Sc₅Al₂N₇ [R3̄m, no. 166], under uniaxial strain of +2% in the [0001] direction; DFT (PBE); hole effective mass mh* harmonically averaged over directions 0.469 mₑ; E_strained − E_unstrained 5.534 meV/atom; σ (uniaxial, tension positive) 8.535 GPa
CdZn₄S₄Se [R3m, no. 160]; DFT (PBEsol); hole effective mass mh* harmonically averaged over directions 0.345 mₑ
ferroelectric LiTaO₃; vdW-DF (remark: doubtful); hole effective mass mh* harmonically averaged over directions 2.041 mₑ
wurtzite CdS; DFT (PBEsol); hole effective mass mh* harmonically averaged over directions 0.306 mₑ; vs expt.: hole mass 0.8 m_e (density-of-states)
W2Mo2S3Se5 [P3m1], -1% biaxial strain in the (0001) plane; PBE+D3(BJ); hole effective mass mh* harmonically averaged over directions 1.061 mₑ; E_strained − E_unstrained 3.059 meV/atom; half-trace of the in-plane stress tensor (compression negative) -2.551 GPa
TaSbO5 [P1], P1 order with 67% unlike pairs; DFT (PBE) (remark: doubtful); hole effective mass mh* harmonically averaged over directions 2.208 mₑ
AlInGa₄P₄As₂ [Cm, no. 8], biaxial ε∥ = -1%, (100) plane; r2SCAN meta-GGA; hole effective mass mh* harmonically averaged over directions 0.237 mₑ
PbMgSSe [P3m1, no. 156]; GLLB-SC; hole effective mass mh* harmonically averaged over directions 0.470 mₑ
YIn₂AlO₆ [R3, no. 146], under uniaxial strain of +0.8% in the [0001] direction; AM05; hole effective mass mh* harmonically averaged over directions 2.271 mₑ; E_strained − E_unstrained 0.372 meV/atom; σ (uniaxial, tension positive) 1.476 GPa
Na₃AsSe₄ [P4̄2₁c, no. 114], biaxial ε∥ = +2.25%, (001) plane; DFT (PBEsol); hole effective mass mh* harmonically averaged over directions 0.739 mₑ; E_strained − E_unstrained 2.380 meV/atom; half-trace of the in-plane stress tensor (compression negative) 0.898 GPa
Ge2TeSe [Pmc21]; rev-vdW-DF2; hole effective mass mh* harmonically averaged over directions 0.290 mₑ
PdP₂ [C2/c, no. 15], +1.5% biaxial strain in (001), no Poisson relaxation; DFT (PBEsol); hole effective mass mh* harmonically averaged over directions 0.814 mₑ; E_strained − E_unstrained 6.871 meV/atom; half-trace of the in-plane stress tensor (compression negative) 4.393 GPa
Mg₂BVO₆ [R3, no. 146]; DFT (PBEsol); hole effective mass mh* harmonically averaged over directions 2.524 mₑ
Ni₂HfSnO₆ [R3, no. 146]; RPBE (remark: doubtful); hole effective mass mh* harmonically averaged over directions 7.274 mₑ
ilmenite-type ZnTiO3 [R-3]; DFT (PBEsol); hole effective mass mh* harmonically averaged over directions 1.405 mₑ
Mg₄ZnCdO₆ [Pm, no. 6], +1% biaxial strain in (001), no Poisson relaxation; DFT (PBEsol) (remark: doubtful); hole effective mass mh* harmonically averaged over directions 1.573 mₑ
Ba₂ScNbO₆ [P4/mmm, no. 123]; optB88-vdW (remark: doubtful); hole effective mass mh* harmonically averaged over directions 1.681 mₑ
tetragonal PbTiO₃, +2% biaxial strain in (110), no Poisson relaxation; DFT (PBEsol); hole effective mass mh* harmonically averaged over directions 0.525 mₑ; E_strained − E_unstrained 6.628 meV/atom; half-trace of the in-plane stress tensor (compression negative) 4.051 GPa
ZrPtS₄ [C2/m, no. 12]; DFT-LDA (remark: doubtful); hole effective mass mh* harmonically averaged over directions 0.664 mₑ
Al₂ScInN₄ [P2/m, no. 10]; SCAN (remark: doubtful); hole effective mass mh* harmonically averaged over directions 0.570 mₑ
SbNbC₂, free-standing 2D crystal, uniaxial ΔL/L0 = +1.2% along the in-plane direction orthogonal to a shortest lattice vector; DFT (PBEsol); hole effective mass mh* harmonically averaged over directions 0.678 mₑ; E_strained − E_unstrained 1.394 meV/atom; in-plane uniaxial stress (+ tensile, − compressive) 1.570 N/m
BaSr2Ti3O9 [Cmmm]; revPBE (remark: doubtful); hole effective mass mh* harmonically averaged over directions 1.179 mₑ
Pb4Sn2Ta2O13 [Imm2]; DFT (PBE); hole effective mass mh* harmonically averaged over directions 1.329 mₑ
Sr₃HfTiO₇ [I4mm, no. 107], biaxial ε∥ = +2%, (110) plane; DFT (PBEsol); hole effective mass mh* harmonically averaged over directions 1.439 mₑ; E_strained − E_unstrained 8.772 meV/atom; half-trace of the in-plane stress tensor (compression negative) 5.184 GPa
Ta3NbO10 [Pmm2], +0.5% biaxial strain in the (001) plane; DFT (PBEsol); hole effective mass mh* harmonically averaged over directions 1.787 mₑ
Na₂SnMoO₆ [R3̄, no. 148]; DFT (PBEsol); hole effective mass mh* harmonically averaged over directions 3.027 mₑ
MgHf₂O₅ [Cmcm, no. 63]; r2SCAN meta-GGA (remark: doubtful); hole effective mass mh* harmonically averaged over directions 1.039 mₑ
sulvanite-type Cu3TaSe4 [P-43m], +1.6% uniaxial strain along [111]; r2SCAN+D3(BJ); hole effective mass mh* harmonically averaged over directions 0.649 mₑ; E_strained − E_unstrained 0.964 meV/atom; σ (uniaxial, tension positive) 0.876 GPa
Sc₂Ti₂O₇ [C2/m, no. 12], +1.5% biaxial strain in (010), no Poisson relaxation; DFT (PBEsol) (remark: doubtful); hole effective mass mh* harmonically averaged over directions 1.556 mₑ
MoSeS [P6̄m2, no. 187]; PBE+D3(BJ); hole effective mass mh* harmonically averaged over directions 0.876 mₑ
Y₂GeTiO₆ [R32, no. 155]; PBEsol+U; hole effective mass mh* harmonically averaged over directions 2.305 mₑ
CdGa2O4 [R3m]; DFT (PBEsol) (remark: doubtful); hole effective mass mh* harmonically averaged over directions 1.671 mₑ